Calculated properties

the gas-phase dissociative ionization e⁻ + GeClI2 → GeClI + I⁺ + 2 e⁻
functional: B2GP-PLYP-D3(BJ)//ωB97X-D3(BJ)
remark: not checked against measurements
0 K thermochemical threshold energy: 11.26 eV

the gas-phase dissociative electron attachment e⁻ + CrO2Br → CrO2 + Br⁻
functional: PBE0-D3(BJ)//ωB97X-D3(BJ)
remark: not checked against measurements
0 K thermochemical threshold energy: -0.33 eV

the gas-phase ion-pair formation e⁻ + MoCl5(SMe) → MoCl5⁻ + SMe⁺ + e⁻
functional: B2GP-PLYP-D3(BJ)//ωB97X-D3(BJ)
remark: not checked against measurements
0 K thermochemical threshold energy: 5.98 eV

dissociative electron ionisation of an isolated FeI2(CO) molecule giving neutral FeI(CO), I⁺ and 2 outgoing electrons
functional: CCSD(T)//ωB97X-D3(BJ)
remark: not checked against measurements; includes a large, rough spin-orbit shift
0 K thermochemical threshold energy: 12.48 eV